{"formula": "gaseous Mo(NtBu)2(NH2)", "case": "name: amidobis(tert-butylimido)molybdenum", "xc": "B2GP-PLYP-D3(BJ)//ωB97X-D3(BJ)", "remark": "not checked against measurements; spin-contaminated", "anion vertical detachment energy [eV]": 1.13}
{"formula": "gaseous SiF3(OEt)", "case": "name: ethoxytrifluorosilane", "xc": "B2GP-PLYP-D3(BJ)//ωB97X-D3(BJ)", "remark": "not checked against measurements; the ion is at best metastable", "anion vertical detachment energy [eV]": 1.68}
{"formula": "gaseous Zr(NMe2)", "case": "name: (dimethylamido)zirconium", "xc": "r²SCAN-D4//ωB97X-D3(BJ)", "remark": "not checked against measurements; not a one-electron transition, so may not be a spectrum's first strong band", "anion vertical detachment energy [eV]": 0.62}
{"formula": "gaseous RuF2(OH)", "case": "name: difluoro(hydroxo)ruthenium", "xc": "B2GP-PLYP-D3(BJ)//ωB97X-D3(BJ)", "remark": "not checked against measurements; a ground state's spin is unsure; not a one-electron transition, so may not be a spectrum's first strong band", "anion vertical detachment energy [eV]": 3.18}
{"formula": "gaseous ZnEt2(NH3)", "case": "name: amminediethylzinc", "xc": "PBE0-D3(BJ)//ωB97X-D3(BJ)", "remark": "not checked against measurements; more diffuse functions might bind the anion more; the ion is at best metastable", "VDE of the anionic complex of weakly interacting fragments [eV]": 0.30}
{"formula": "gaseous BH(NH3)", "case": "name: amminehydridoboron", "xc": "CCSD(T)//ωB97X-D3(BJ)", "remark": "not checked against measurements; the ion is at best metastable", "VDE of the anionic complex of weakly interacting fragments [eV]": 0.38}
{"formula": "gaseous Fe(CO)2", "case": "name: dicarbonyliron", "xc": "CCSD(T)//ωB97X-D3(BJ)", "remark": "not checked against measurements; a ground state's spin is unsure; spin-contaminated", "anion vertical detachment energy [eV]": 0.90}
{"formula": "gaseous RhCp(CO)", "case": "name: carbonyl(cyclopentadienyl)rhodium", "xc": "r²SCAN-D4//ωB97X-D3(BJ)", "remark": "not checked against measurements", "anion vertical detachment energy [eV]": 1.78}
{"formula": "gaseous Al(OH2)", "case": "name: aquaaluminium", "xc": "r²SCAN-D4//ωB97X-D3(BJ)", "remark": "not checked against measurements", "vertical electron detachment energy of the rearranged anion [eV]": 1.14}
{"formula": "gaseous Fe(acac)", "case": "name: (acetylacetonato)iron", "xc": "ωB97M-V//ωB97X-D3(BJ)", "remark": "not checked against measurements", "anion vertical detachment energy [eV]": 0.82}
{"formula": "gaseous Ir(thd)", "case": "name: (2,2,6,6-tetramethyl-3,5-heptanedionato)iridium", "xc": "B2GP-PLYP-D3(BJ)//ωB97X-D3(BJ)", "remark": "not checked against measurements; a ground state's spin is unsure; spin-contaminated; lacks the spin-orbit correction", "anion vertical detachment energy [eV]": 1.22}
{"formula": "gaseous ZnMeI", "case": "name: iodo(methyl)zinc", "xc": "r²SCAN-D4//ωB97X-D3(BJ)", "remark": "not checked against measurements; probably a little low, as the bonds to iodine come out too short", "anion vertical detachment energy [eV]": 1.49}
{"formula": "gaseous Ti(SH)2", "case": "name: bis(sulfanyl)titanium", "xc": "ωB97M-V//ωB97X-D3(BJ)", "remark": "not checked against measurements; a ground state's spin is unsure; not a one-electron transition, so may not be a spectrum's first strong band", "anion vertical detachment energy [eV]": 1.44}
{"formula": "gaseous BH(AsH3)", "case": "name: (arsine)hydridoboron", "xc": "CCSD(T)//ωB97X-D3(BJ)", "remark": "not checked against measurements", "vertical electron detachment energy of the rearranged anion [eV]": 0.76}
{"formula": "gaseous CoH2F", "case": "name: fluorodihydridocobalt", "xc": "ωB97M-V//ωB97X-D3(BJ)", "remark": "not checked against measurements; a structure keeps a stray imaginary mode; not a one-electron transition, so may not be a spectrum's first strong band", "anion vertical detachment energy [eV]": 3.34}
{"formula": "gaseous SF3Br", "case": "name: bromotrifluorosulfur", "xc": "ωB97M-V//ωB97X-D3(BJ)", "remark": "not checked against measurements; spin-contaminated", "anion vertical detachment energy [eV]": 3.77}